r2SCAN meta-GGA gives Pt4KB4 (space group I4/m) a mean interband ε2 from 800 to 2500 nm of 30.
r2SCAN meta-GGA predicts that NiAu2Zn2 (space group C2/m) has a mean interband ε2 from 800 to 2500 nm of 21.
r2SCAN meta-GGA predicts that Ru3Mo (space group P63/mmc) has a mean interband ε2 from 800 to 2500 nm of 57.
r2SCAN meta-GGA gives Ga6IrCoBa2 (space group R-3m) a mean interband ε2 from 800 to 2500 nm of 25.
r2SCAN meta-GGA predicts that GaV5B2 (space group I4/mcm) has a mean interband ε2 from 800 to 2500 nm of 41.
r2SCAN+rVV10 gives InMg3Se4 (space group P-43m) a mean interband ε2 from 800 to 2500 nm of 0.28.
r2SCAN meta-GGA gives ZnCu4Pd4 (space group I4/mmm) a mean interband ε2 from 800 to 2500 nm of 24.
r2SCAN meta-GGA gives RhRu2YC (space group P4/mmm) a mean interband ε2 from 800 to 2500 nm of 22.
r2SCAN meta-GGA predicts that PdNi2Si2 (space group C2/m) has a mean interband ε2 from 800 to 2500 nm of 35.
r2SCAN meta-GGA gives InFeY2 (space group P4/mmm) a mean interband ε2 from 800 to 2500 nm of 21.
r2SCAN meta-GGA gives Cd4AuRhLa2 (space group Amm2) a mean interband ε2 from 800 to 2500 nm of 30.
r2SCAN+rVV10 gives Bi3La4N2 (space group C2/m) a mean interband ε2 from 800 to 2500 nm of 8.5.